Relaxed structures from a DFT study of N at the Σ5 (210)[001] symmetric tilt grain boundary in fcc Ag

They can include metastable forms and reference structures, such as a clean host or a free molecule. Learned potentials proposed many of the starting structures, and made any amorphous part.

A periodic cell (Ag116), relaxed in r2SCAN with the first 14 atoms held:
116
Lattice="8.2101 0 0 0 9.1792 0 0 0 27.2499" pbc="T T T"
Ag 0.471 8.306 0.432
Ag 5.667 8.309 0.444
Ag 3.072 3.769 0.56
Ag 7.18 5.92 0.774
Ag 1.117 1.717 1.297
Ag 5.042 1.726 1.302
Ag 3.082 6.402 1.29
Ag 5.042 6.316 25.948
Ag 3.082 1.812 25.96
Ag 1.117 6.306 25.952
Ag 7.18 1.331 26.476
Ag 3.072 8.359 26.69
Ag 0.471 3.717 26.818
Ag 5.667 3.719 26.806
Ag 0.994 4.56 2.229
Ag 5.159 4.555 2.227
Ag 3.08 9.086 2.199
Ag 7.183 0.14 2.423
Ag 0.973 7.313 3.041
Ag 5.186 7.31 3.046
Ag 7.184 2.789 3.11
Ag 3.077 2.695 3.182
Ag 3.078 5.476 4.001
Ag 7.182 5.523 3.958
Ag 1.061 0.885 4.108
Ag 5.097 0.884 4.108
Ag 3.078 8.202 4.941
Ag 1.019 3.618 4.968
Ag 5.139 3.619 4.968
Ag 7.184 8.234 4.977
Ag 1.054 6.397 5.819
Ag 5.103 6.398 5.819
Ag 3.079 1.748 5.942
Ag 7.182 1.791 5.962
Ag 3.079 4.495 6.738
Ag 7.183 4.61 6.66
Ag 1.049 9.117 6.853
Ag 5.108 9.117 6.854
Ag 7.184 7.341 7.604
Ag 3.078 7.287 7.73
Ag 1.099 2.623 7.762
Ag 5.057 2.621 7.768
Ag 1.148 5.398 8.543
Ag 5.009 5.398 8.544
Ag 3.078 0.793 8.832
Ag 7.182 0.839 8.752
Ag 7.185 3.657 9.187
Ag 1.076 8.116 9.597
Ag 5.081 8.117 9.601
Ag 3.076 3.457 9.679
Ag 7.184 6.265 10.053
Ag 3.081 6.014 10.621
Ag 0.806 4.453 11.315
Ag 5.355 4.457 11.318
Ag 7.188 8.758 11.307
Ag 1.613 1.633 11.361
Ag 4.538 1.635 11.355
Ag 7.179 2.198 11.355
Ag 3.079 8.509 11.496
Ag 7.186 6.383 12.668
Ag 3.078 3.708 12.838
Ag 0.974 8.34 13.199
Ag 5.186 8.339 13.196
Ag 7.186 3.8 13.443
Ag 3.083 1.001 13.882
Ag 7.185 1.027 13.957
Ag 1.245 5.572 14
Ag 4.914 5.572 13.996
Ag 1.123 2.815 14.868
Ag 5.037 2.814 14.864
Ag 3.08 7.494 14.935
Ag 7.187 7.497 15.117
Ag 1.044 0.129 15.884
Ag 5.117 0.129 15.882
Ag 3.081 4.652 15.877
Ag 7.187 4.753 15.953
Ag 7.186 1.954 16.698
Ag 3.08 1.91 16.762
Ag 1.064 6.53 16.792
Ag 5.096 6.53 16.788
Ag 1.029 3.743 17.68
Ag 5.133 3.744 17.678
Ag 3.082 8.355 17.736
Ag 7.185 8.38 17.758
Ag 1.025 1.007 18.627
Ag 5.135 1.007 18.627
Ag 3.08 5.577 18.613
Ag 7.184 5.606 18.637
Ag 3.08 2.815 19.525
Ag 7.186 2.816 19.496
Ag 1.024 7.42 19.555
Ag 5.137 7.419 19.555
Ag 1.029 4.644 20.428
Ag 5.129 4.643 20.429
Ag 3.08 0.073 20.475
Ag 7.185 0.08 20.483
Ag 3.08 6.482 21.34
Ag 1.026 1.892 21.392
Ag 5.132 1.891 21.393
Ag 7.185 6.48 21.401
Ag 7.186 3.697 22.225
Ag 3.079 3.693 22.283
Ag 1.016 8.314 22.296
Ag 5.142 8.315 22.298
Ag 3.079 0.963 23.228
Ag 1.07 5.538 23.162
Ag 5.087 5.539 23.162
Ag 7.184 0.976 23.267
Ag 3.077 7.343 24.081
Ag 0.974 2.765 24.183
Ag 5.184 2.762 24.178
Ag 7.185 7.429 24.196
Ag 7.182 4.744 24.815
Ag 1.003 0.016 25.027
Ag 5.152 0.011 25.03
Ag 3.08 4.508 25.053

A periodic cell (Ag116N), relaxed in r2SCAN with the first 14 atoms held:
117
Lattice="8.2101 0 0 0 9.1792 0 0 0 27.2499" pbc="T T T"
Ag 0.471 8.306 0.432
Ag 5.667 8.309 0.444
Ag 3.072 3.769 0.56
Ag 7.18 5.92 0.774
Ag 1.117 1.717 1.297
Ag 5.042 1.726 1.302
Ag 3.082 6.402 1.29
Ag 5.042 6.316 25.948
Ag 3.082 1.812 25.96
Ag 1.117 6.306 25.952
Ag 7.18 1.331 26.476
Ag 3.072 8.359 26.69
Ag 0.471 3.717 26.818
Ag 5.667 3.719 26.806
Ag 0.998 4.583 2.234
Ag 5.155 4.58 2.224
Ag 3.08 9.085 2.203
Ag 7.181 0.128 2.445
Ag 7.187 2.809 3.071
Ag 0.974 7.323 3.071
Ag 5.185 7.322 3.075
Ag 3.074 2.725 3.173
Ag 3.077 5.511 4.025
Ag 7.182 5.527 3.996
Ag 1.072 0.906 4.094
Ag 5.082 0.911 4.096
Ag 1.015 3.668 4.976
Ag 5.141 3.672 4.956
Ag 3.08 8.227 4.97
Ag 7.18 8.232 5.031
Ag 3.069 1.831 5.916
Ag 7.188 1.822 5.862
Ag 1.024 6.418 5.861
Ag 5.13 6.417 5.872
Ag 3.084 4.583 6.78
Ag 7.174 4.585 6.782
Ag 1.028 9.151 6.828
Ag 5.122 9.157 6.828
Ag 5.137 2.739 7.694
Ag 3.076 7.324 7.745
Ag 1.014 2.736 7.75
Ag 7.178 7.32 7.764
Ag 3.065 0.901 8.64
Ag 7.186 0.901 8.63
Ag 1.023 5.506 8.583
Ag 5.125 5.518 8.653
Ag 3.115 3.663 9.515
Ag 7.136 3.669 9.526
Ag 1.018 8.216 9.608
Ag 5.127 8.23 9.575
Ag 5.125 1.857 10.443
Ag 1.015 1.76 10.506
Ag 3.01 6.411 10.551
Ag 7.237 6.41 10.573
Ag 1.025 4.464 11.18
Ag 3.076 9.156 11.345
Ag 7.172 9.153 11.35
Ag 5.117 4.665 11.425
Ag 3.197 2.888 12.33
Ag 7.036 2.902 12.347
Ag 5.11 7.362 12.311
Ag 1.024 7.778 12.741
N 1.001 2.113 12.783
Ag 5.119 0.803 13.062
Ag 7.763 5.45 13.238
Ag 2.537 5.457 13.216
Ag 2.511 0.816 14.014
Ag 7.726 0.818 14.024
Ag 5.149 5.431 14.179
Ag 1.032 3.277 14.688
Ag 5.153 2.796 14.893
Ag 3.182 7.477 14.921
Ag 7.099 7.472 14.931
Ag 5.143 0.121 15.809
Ag 3.114 4.65 15.895
Ag 7.169 4.651 15.914
Ag 1.031 9.063 16.079
Ag 3.034 1.868 16.673
Ag 7.247 1.867 16.685
Ag 1.035 6.379 16.691
Ag 5.139 6.482 16.821
Ag 1.038 3.67 17.624
Ag 5.134 3.662 17.667
Ag 3.132 8.288 17.719
Ag 7.143 8.29 17.72
Ag 5.133 0.952 18.598
Ag 3.075 5.531 18.611
Ag 7.198 5.532 18.632
Ag 1.037 0.958 18.663
Ag 3.084 2.765 19.497
Ag 7.189 2.762 19.485
Ag 1.025 7.366 19.493
Ag 5.143 7.367 19.56
Ag 1.038 4.59 20.412
Ag 5.129 4.596 20.415
Ag 3.089 0.026 20.471
Ag 7.184 0.028 20.467
Ag 3.075 6.448 21.33
Ag 1.03 1.857 21.391
Ag 5.134 1.853 21.375
Ag 7.194 6.442 21.39
Ag 7.183 3.664 22.215
Ag 3.084 3.66 22.276
Ag 1.018 8.274 22.275
Ag 5.146 8.28 22.297
Ag 3.08 0.937 23.225
Ag 1.072 5.511 23.151
Ag 5.086 5.514 23.15
Ag 7.185 0.951 23.253
Ag 3.076 7.326 24.079
Ag 0.974 2.748 24.175
Ag 5.185 2.746 24.171
Ag 7.187 7.411 24.193
Ag 7.181 4.728 24.805
Ag 1.001 -0.001 25.019
Ag 5.155 0.001 25.027
Ag 3.083 4.502 25.047

A periodic cell (Ag116N), relaxed in r2SCAN with the first 14 atoms held:
117
Lattice="8.2101 0 0 0 9.1792 0 0 0 27.2499" pbc="T T T"
Ag 0.471 8.306 0.432
Ag 5.667 8.309 0.444
Ag 3.072 3.769 0.56
Ag 7.18 5.92 0.774
Ag 1.117 1.717 1.297
Ag 5.042 1.726 1.302
Ag 3.082 6.402 1.29
Ag 5.042 6.316 25.948
Ag 3.082 1.812 25.96
Ag 1.117 6.306 25.952
Ag 7.18 1.331 26.476
Ag 3.072 8.359 26.69
Ag 0.471 3.717 26.818
Ag 5.667 3.719 26.806
Ag 1 4.587 2.225
Ag 5.156 4.582 2.222
Ag 3.082 9.088 2.2
Ag 7.182 0.13 2.442
Ag 7.19 2.81 3.062
Ag 0.975 7.328 3.062
Ag 5.186 7.327 3.076
Ag 3.079 2.725 3.171
Ag 3.082 5.518 4.012
Ag 7.185 5.533 3.98
Ag 1.075 0.905 4.089
Ag 5.089 0.91 4.103
Ag 5.148 3.672 4.944
Ag 1.02 3.671 4.956
Ag 3.083 8.233 4.967
Ag 7.186 8.241 5.03
Ag 1.033 6.429 5.838
Ag 3.075 1.828 5.918
Ag 7.196 1.824 5.859
Ag 5.136 6.424 5.861
Ag 3.089 4.597 6.749
Ag 7.185 4.602 6.75
Ag 1.038 9.157 6.833
Ag 5.13 9.156 6.847
Ag 1.022 2.749 7.72
Ag 5.147 2.747 7.668
Ag 3.086 7.334 7.74
Ag 7.188 7.332 7.759
Ag 7.203 0.895 8.634
Ag 1.033 5.526 8.552
Ag 5.135 5.533 8.628
Ag 3.07 0.892 8.658
Ag 3.129 3.665 9.463
Ag 7.146 3.673 9.467
Ag 1.033 8.215 9.619
Ag 5.136 8.217 9.617
Ag 5.145 1.826 10.389
Ag 1.028 1.765 10.512
Ag 3.034 6.433 10.556
Ag 7.24 6.427 10.564
Ag 1.034 4.477 11.121
Ag 5.136 4.701 11.32
Ag 3.072 9.166 11.392
Ag 7.207 9.156 11.377
Ag 3.044 2.819 12.227
Ag 7.234 2.832 12.226
Ag 5.128 7.383 12.418
Ag 1.04 7.812 12.809
N 5.139 3.196 12.997
Ag 5.156 0.852 13.073
Ag 2.497 5.41 13.21
Ag 7.799 5.412 13.225
Ag 7.774 0.819 14.035
Ag 2.551 0.823 14.07
Ag 5.142 5.298 14.162
Ag 1.038 3.196 14.492
Ag 3.194 7.404 14.907
Ag 7.059 7.422 14.892
Ag 5.106 2.711 15.141
Ag 5.121 0.025 15.854
Ag 3.053 4.581 15.898
Ag 7.207 4.573 15.904
Ag 1.031 9.001 16.068
Ag 7.265 1.793 16.719
Ag 1.018 6.336 16.701
Ag 2.993 1.796 16.751
Ag 5.136 6.4 16.788
Ag 1.023 3.613 17.649
Ag 5.128 3.631 17.737
Ag 3.117 8.21 17.731
Ag 7.142 8.218 17.72
Ag 5.128 0.9 18.605
Ag 3.065 5.471 18.612
Ag 7.192 5.472 18.631
Ag 1.024 0.887 18.683
Ag 3.067 2.715 19.53
Ag 7.191 2.713 19.509
Ag 1.015 7.311 19.51
Ag 5.139 7.307 19.55
Ag 1.032 4.552 20.43
Ag 5.121 4.559 20.441
Ag 3.088 9.155 20.476
Ag 7.174 9.157 20.471
Ag 3.068 6.409 21.337
Ag 1.024 1.815 21.407
Ag 5.13 1.816 21.377
Ag 7.189 6.404 21.395
Ag 7.183 3.635 22.228
Ag 3.076 3.627 22.291
Ag 1.014 8.246 22.279
Ag 5.141 8.245 22.298
Ag 3.08 0.911 23.229
Ag 1.072 5.486 23.161
Ag 5.081 5.492 23.16
Ag 7.179 0.926 23.253
Ag 3.071 7.311 24.081
Ag 0.967 2.729 24.189
Ag 5.184 2.725 24.173
Ag 7.188 7.394 24.191
Ag 7.18 4.718 24.808
Ag 3.079 4.494 25.05
Ag 0.997 9.168 25.019
Ag 5.158 9.165 25.029

A slab (Ag116N), relaxed in r2SCAN with the first 14 atoms held:
117
Lattice="8.2101 0 0 0 9.1792 0 0 0 39.11" pbc="T T F"
Ag 3.078 1.824 18.269
Ag 1.123 6.32 18.259
Ag 5.03 6.319 18.262
Ag 7.179 1.344 18.791
Ag 3.076 8.377 19.001
Ag 0.474 3.728 19.126
Ag 5.678 3.731 19.127
Ag 0.474 8.318 19.984
Ag 5.678 8.321 19.983
Ag 3.076 3.787 20.109
Ag 7.179 5.934 20.319
Ag 5.03 1.729 20.848
Ag 3.078 6.414 20.842
Ag 1.123 1.731 20.851
N 1.03 1.084 6.153
Ag 3.15 0.977 6.367
Ag 7.119 0.971 6.364
Ag 5.136 5.54 6.475
Ag 5.134 2.796 7.208
Ag 1.022 2.911 7.241
Ag 3.127 7.374 7.248
Ag 7.141 7.375 7.242
Ag 5.134 0.047 8.079
Ag 3.053 4.639 8.105
Ag 7.213 4.644 8.114
Ag 1.032 9.123 8.057
Ag 1.027 6.437 8.989
Ag 3.077 1.893 9.067
Ag 7.187 1.889 9.064
Ag 5.136 6.488 9.083
Ag 1.027 3.735 9.955
Ag 5.134 3.711 9.971
Ag 3.057 8.301 9.974
Ag 7.209 8.304 9.966
Ag 1.03 0.942 10.881
Ag 5.13 0.935 10.883
Ag 3.079 5.54 10.885
Ag 7.185 5.54 10.905
Ag 3.072 2.771 11.803
Ag 7.192 2.767 11.789
Ag 1.02 7.366 11.804
Ag 5.138 7.372 11.801
Ag 3.078 0.033 12.742
Ag 7.184 0.032 12.739
Ag 1.033 4.611 12.712
Ag 5.124 4.608 12.719
Ag 3.079 6.458 13.623
Ag 1.027 1.86 13.674
Ag 5.131 1.863 13.67
Ag 7.184 6.45 13.676
Ag 7.184 3.677 14.518
Ag 3.08 3.669 14.572
Ag 1.016 8.287 14.571
Ag 5.142 8.288 14.558
Ag 3.078 0.946 15.515
Ag 7.181 0.956 15.537
Ag 1.068 5.524 15.455
Ag 5.086 5.528 15.451
Ag 3.077 7.339 16.378
Ag 0.969 2.753 16.477
Ag 5.186 2.752 16.482
Ag 7.181 7.417 16.482
Ag 7.179 4.737 17.113
Ag 0.995 0.011 17.318
Ag 5.154 0.006 17.312
Ag 3.078 4.507 17.34
Ag 0.994 4.596 21.79
Ag 5.153 4.593 21.796
Ag 3.075 9.097 21.767
Ag 7.18 0.147 21.995
Ag 7.18 2.824 22.635
Ag 0.965 7.34 22.629
Ag 5.188 7.34 22.626
Ag 3.075 2.746 22.732
Ag 3.077 5.53 23.588
Ag 7.181 5.54 23.567
Ag 1.068 0.928 23.658
Ag 5.084 0.93 23.653
Ag 1.014 3.689 24.54
Ag 5.139 3.688 24.549
Ag 3.077 8.251 24.533
Ag 7.182 8.261 24.59
Ag 7.183 1.85 25.438
Ag 1.026 6.441 25.426
Ag 5.13 6.444 25.433
Ag 3.078 1.858 25.489
Ag 1.031 0.014 26.396
Ag 5.124 0.018 26.392
Ag 3.077 4.615 26.358
Ag 7.183 4.615 26.362
Ag 1.019 2.771 27.305
Ag 5.137 2.773 27.31
Ag 3.074 7.361 27.294
Ag 7.188 7.357 27.308
Ag 3.069 0.941 28.246
Ag 7.191 0.94 28.23
Ag 1.027 5.533 28.207
Ag 5.128 5.527 28.212
Ag 3.063 3.707 29.129
Ag 7.199 3.709 29.135
Ag 5.13 8.3 29.137
Ag 1.026 8.306 29.156
Ag 5.136 1.871 30.034
Ag 3.083 6.477 30.03
Ag 7.178 6.476 30.035
Ag 1.024 1.843 30.124
Ag 3.028 0.015 31.049
Ag 7.236 0.017 31.043
Ag 1.028 4.574 31.017
Ag 5.132 4.614 31
Ag 3.095 2.788 31.855
Ag 7.171 2.788 31.861
Ag 1.027 7.34 31.853
Ag 5.131 7.394 31.894
Ag 5.133 0.963 32.639
Ag 3.084 5.558 32.656
Ag 7.181 5.555 32.658

A slab (Ag116N), relaxed in r2SCAN with the first 14 atoms held:
117
Lattice="8.2101 0 0 0 9.1792 0 0 0 39.11" pbc="T T F"
Ag 3.078 1.824 18.269
Ag 1.123 6.32 18.259
Ag 5.03 6.319 18.262
Ag 7.179 1.344 18.791
Ag 3.076 8.377 19.001
Ag 0.474 3.728 19.126
Ag 5.678 3.731 19.127
Ag 0.474 8.318 19.984
Ag 5.678 8.321 19.983
Ag 3.076 3.787 20.109
Ag 7.179 5.934 20.319
Ag 5.03 1.729 20.848
Ag 3.078 6.414 20.842
Ag 1.123 1.731 20.851
Ag 7.186 0.78 6.42
Ag 3.075 0.897 6.444
Ag 5.103 5.597 6.464
N 7.182 2.895 6.799
Ag 5.026 2.801 7.134
Ag 1.109 2.754 7.179
Ag 3.076 7.354 7.275
Ag 7.186 7.354 7.26
Ag 3.035 4.606 8.085
Ag 7.244 4.659 8.088
Ag 1.037 9.146 8.128
Ag 5.12 9.168 8.126
Ag 1.026 6.437 9.037
Ag 3.08 1.885 9.056
Ag 7.173 1.876 9.073
Ag 5.137 6.451 9.092
Ag 1.032 3.701 9.962
Ag 5.135 3.7 9.965
Ag 3.068 8.299 10.005
Ag 7.191 8.308 9.983
Ag 1.021 0.946 10.906
Ag 5.13 0.94 10.897
Ag 3.071 5.529 10.878
Ag 7.191 5.531 10.876
Ag 3.079 2.764 11.805
Ag 7.186 2.765 11.802
Ag 1.016 7.372 11.822
Ag 5.139 7.367 11.811
Ag 1.028 4.601 12.713
Ag 5.128 4.605 12.709
Ag 3.077 0.028 12.765
Ag 7.182 0.025 12.751
Ag 3.077 6.449 13.621
Ag 1.029 1.856 13.686
Ag 5.128 1.854 13.683
Ag 7.185 6.441 13.671
Ag 7.181 3.674 14.526
Ag 3.079 3.667 14.572
Ag 1.015 8.284 14.579
Ag 5.139 8.28 14.567
Ag 3.077 0.945 15.528
Ag 7.18 0.956 15.539
Ag 1.07 5.52 15.452
Ag 5.084 5.522 15.452
Ag 3.077 7.337 16.379
Ag 0.967 2.755 16.484
Ag 5.186 2.751 16.486
Ag 7.181 7.417 16.479
Ag 7.18 4.743 17.116
Ag 0.993 0.011 17.323
Ag 5.156 0.004 17.315
Ag 3.077 4.507 17.342
Ag 0.995 4.599 21.79
Ag 5.154 4.595 21.794
Ag 3.076 9.097 21.768
Ag 7.18 0.15 21.993
Ag 7.181 2.826 22.632
Ag 0.965 7.342 22.627
Ag 5.187 7.342 22.624
Ag 3.075 2.747 22.731
Ag 3.078 5.532 23.588
Ag 7.18 5.543 23.565
Ag 1.069 0.93 23.657
Ag 5.084 0.933 23.654
Ag 1.014 3.69 24.538
Ag 5.139 3.689 24.546
Ag 3.077 8.251 24.533
Ag 7.181 8.263 24.588
Ag 7.183 1.85 25.436
Ag 1.024 6.441 25.423
Ag 5.13 6.445 25.432
Ag 3.077 1.858 25.488
Ag 1.031 0.013 26.394
Ag 5.124 0.016 26.39
Ag 3.078 4.614 26.355
Ag 7.183 4.614 26.359
Ag 1.018 2.769 27.302
Ag 5.138 2.77 27.306
Ag 3.073 7.359 27.292
Ag 7.188 7.355 27.305
Ag 3.069 0.937 28.243
Ag 7.19 0.936 28.227
Ag 1.026 5.529 28.204
Ag 5.128 5.524 28.209
Ag 3.063 3.703 29.125
Ag 7.198 3.706 29.131
Ag 5.13 8.296 29.134
Ag 1.025 8.301 29.153
Ag 5.136 1.866 30.031
Ag 3.083 6.472 30.026
Ag 7.177 6.471 30.031
Ag 1.024 1.838 30.121
Ag 3.028 0.01 31.045
Ag 7.235 0.012 31.039
Ag 1.028 4.568 31.014
Ag 5.132 4.609 30.995
Ag 1.026 7.334 31.848
Ag 3.095 2.782 31.85
Ag 7.17 2.783 31.857
Ag 5.131 7.388 31.89
Ag 5.133 0.958 32.637
Ag 7.178 5.547 32.655
Ag 3.085 5.552 32.651

A slab (Ag116N), relaxed in r2SCAN with the first 14 atoms held:
117
Lattice="8.2101 0 0 0 9.1792 0 0 0 39.11" pbc="T T F"
Ag 3.078 1.824 18.269
Ag 1.123 6.32 18.259
Ag 5.03 6.319 18.262
Ag 7.179 1.344 18.791
Ag 3.076 8.377 19.001
Ag 0.474 3.728 19.126
Ag 5.678 3.731 19.127
Ag 0.474 8.318 19.984
Ag 5.678 8.321 19.983
Ag 3.076 3.787 20.109
Ag 7.179 5.934 20.319
Ag 5.03 1.729 20.848
Ag 3.078 6.414 20.842
Ag 1.123 1.731 20.851
N 5.134 1.071 6.168
Ag 3.012 0.958 6.376
Ag 7.257 0.955 6.373
Ag 5.136 5.657 6.483
Ag 5.132 2.95 7.141
Ag 7.249 7.369 7.248
Ag 1.028 2.757 7.252
Ag 3.022 7.37 7.259
Ag 1.03 0.021 8.097
Ag 3.028 4.64 8.087
Ag 7.238 4.641 8.094
Ag 5.134 9.134 8.083
Ag 1.026 6.454 9.028
Ag 3.101 1.895 9.063
Ag 7.164 1.895 9.059
Ag 5.138 6.468 9.096
Ag 1.029 3.713 9.949
Ag 5.133 3.72 9.95
Ag 3.074 8.304 9.986
Ag 7.193 8.307 9.98
Ag 1.029 0.944 10.896
Ag 5.132 0.931 10.881
Ag 3.07 5.533 10.884
Ag 7.195 5.532 10.902
Ag 3.083 2.768 11.799
Ag 7.183 2.764 11.786
Ag 1.019 7.367 11.813
Ag 5.141 7.364 11.811
Ag 7.184 0.032 12.747
Ag 1.032 4.6 12.713
Ag 5.126 4.609 12.709
Ag 3.079 0.03 12.751
Ag 3.078 6.455 13.625
Ag 1.027 1.859 13.677
Ag 5.131 1.862 13.669
Ag 7.186 6.448 13.678
Ag 7.184 3.677 14.513
Ag 3.08 3.668 14.572
Ag 1.017 8.287 14.571
Ag 5.142 8.286 14.566
Ag 1.069 5.523 15.45
Ag 3.079 0.947 15.519
Ag 7.18 0.956 15.541
Ag 5.085 5.526 15.454
Ag 3.074 7.338 16.38
Ag 0.967 2.754 16.478
Ag 5.185 2.752 16.48
Ag 7.181 7.415 16.486
Ag 7.18 4.734 17.111
Ag 0.996 0.011 17.318
Ag 5.153 0.006 17.314
Ag 3.076 4.507 17.339
Ag 0.995 4.597 21.791
Ag 5.154 4.591 21.794
Ag 3.077 9.096 21.767
Ag 7.18 0.146 21.995
Ag 7.181 2.823 22.631
Ag 0.965 7.339 22.628
Ag 5.188 7.338 22.626
Ag 3.076 2.745 22.732
Ag 3.079 5.528 23.587
Ag 7.18 5.538 23.566
Ag 1.069 0.925 23.657
Ag 5.085 0.929 23.654
Ag 1.014 3.686 24.539
Ag 5.14 3.685 24.548
Ag 3.079 8.247 24.533
Ag 7.182 8.258 24.59
Ag 7.184 1.847 25.437
Ag 1.026 6.437 25.424
Ag 5.131 6.441 25.433
Ag 3.078 1.854 25.489
Ag 1.032 0.01 26.394
Ag 5.125 0.014 26.392
Ag 3.079 4.61 26.356
Ag 7.183 4.611 26.362
Ag 1.019 2.768 27.305
Ag 5.139 2.768 27.308
Ag 3.075 7.356 27.293
Ag 7.189 7.353 27.307
Ag 3.07 0.935 28.245
Ag 7.192 0.935 28.228
Ag 1.028 5.528 28.206
Ag 5.129 5.522 28.212
Ag 3.065 3.701 29.127
Ag 7.199 3.704 29.134
Ag 5.131 8.295 29.136
Ag 1.027 8.3 29.154
Ag 5.137 1.865 30.033
Ag 3.085 6.471 30.029
Ag 7.179 6.47 30.033
Ag 1.026 1.837 30.123
Ag 3.029 0.01 31.049
Ag 7.236 0.011 31.041
Ag 1.03 4.567 31.016
Ag 5.133 4.608 30.998
Ag 3.095 2.781 31.854
Ag 7.172 2.781 31.86
Ag 1.028 7.334 31.852
Ag 5.132 7.387 31.894
Ag 5.135 0.957 32.638
Ag 7.179 5.548 32.657
Ag 3.087 5.551 32.654

A slab (Ag116N), relaxed in r2SCAN with the first 14 atoms held:
117
Lattice="8.2101 0 0 0 9.1792 0 0 0 39.11" pbc="T T F"
Ag 3.078 1.824 18.269
Ag 1.123 6.32 18.259
Ag 5.03 6.319 18.262
Ag 7.179 1.344 18.791
Ag 3.076 8.377 19.001
Ag 0.474 3.728 19.126
Ag 5.678 3.731 19.127
Ag 0.474 8.318 19.984
Ag 5.678 8.321 19.983
Ag 3.076 3.787 20.109
Ag 7.179 5.934 20.319
Ag 5.03 1.729 20.848
Ag 3.078 6.414 20.842
Ag 1.123 1.731 20.851
Ag 3.087 0.969 6.456
Ag 7.18 0.966 6.454
Ag 5.134 5.553 6.475
Ag 5.132 2.804 7.218
Ag 1.028 2.75 7.261
Ag 3.096 7.378 7.26
Ag 7.171 7.378 7.254
Ag 5.133 0.026 8.113
Ag 3.028 4.606 8.064
Ag 7.237 4.607 8.07
Ag 1.029 9.163 8.094
Ag 1.025 6.434 8.991
Ag 3.085 1.888 9.082
Ag 7.178 1.887 9.078
Ag 5.136 6.461 9.08
Ag 1.027 3.717 9.957
Ag 5.131 3.712 9.975
Ag 3.064 8.297 9.985
Ag 7.199 8.3 9.979
Ag 1.028 0.944 10.904
Ag 5.128 0.938 10.9
Ag 3.07 5.531 10.867
Ag 7.192 5.53 10.883
Ag 3.075 2.772 11.818
Ag 7.188 2.769 11.805
Ag 1.019 7.363 11.808
Ag 5.138 7.362 11.804
Ag 7.183 0.028 12.75
Ag 1.031 4.606 12.716
Ag 5.125 4.609 12.72
Ag 3.079 0.027 12.755
Ag 3.078 6.45 13.623
Ag 1.026 1.854 13.686
Ag 5.13 1.857 13.678
Ag 7.184 6.442 13.676
Ag 7.182 3.674 14.521
Ag 3.078 3.664 14.578
Ag 1.014 8.281 14.573
Ag 5.14 8.279 14.563
Ag 3.078 0.943 15.523
Ag 7.18 0.954 15.545
Ag 1.069 5.52 15.452
Ag 5.084 5.524 15.456
Ag 3.075 7.338 16.38
Ag 0.965 2.754 16.482
Ag 5.187 2.753 16.484
Ag 7.182 7.417 16.483
Ag 7.18 4.739 17.116
Ag 0.996 0.012 17.321
Ag 5.152 0.006 17.315
Ag 3.076 4.509 17.344
Ag 0.996 4.597 21.792
Ag 5.154 4.592 21.791
Ag 3.075 9.097 21.764
Ag 7.182 0.148 21.994
Ag 7.179 2.823 22.628
Ag 0.967 7.341 22.629
Ag 5.188 7.339 22.623
Ag 3.078 2.744 22.732
Ag 3.083 5.527 23.583
Ag 7.178 5.536 23.56
Ag 1.071 0.927 23.66
Ag 5.085 0.925 23.652
Ag 1.016 3.679 24.535
Ag 5.141 3.684 24.544
Ag 3.084 8.248 24.529
Ag 7.18 8.256 24.588
Ag 7.177 1.845 25.436
Ag 1.027 6.44 25.408
Ag 5.131 6.44 25.434
Ag 3.087 1.852 25.489
Ag 1.031 0.019 26.386
Ag 5.127 0.023 26.401
Ag 3.086 4.596 26.35
Ag 7.177 4.598 26.356
Ag 1.02 2.753 27.303
Ag 5.138 2.775 27.328
Ag 3.079 7.368 27.285
Ag 7.185 7.363 27.302
Ag 1.03 5.475 28.102
Ag 7.194 0.965 28.241
Ag 5.127 5.514 28.192
Ag 3.067 0.962 28.259
Ag 1.026 8.399 29.145
Ag 5.133 8.35 29.142
Ag 3.06 3.709 29.162
Ag 7.202 3.711 29.168
Ag 5.134 1.89 30.071
N 1.024 6.394 30.086
Ag 3.242 6.499 30.067
Ag 7.017 6.495 30.073
Ag 1.024 1.855 30.164
Ag 3.036 0.038 31.093
Ag 7.226 0.037 31.089
Ag 5.13 4.59 31.071
Ag 1.027 4.475 31.21
Ag 3.101 2.778 31.929
Ag 7.161 2.777 31.935
Ag 5.13 7.43 31.997
Ag 1.023 7.448 32.099
Ag 5.131 0.973 32.7
Ag 3.122 5.573 32.745
Ag 7.138 5.571 32.747
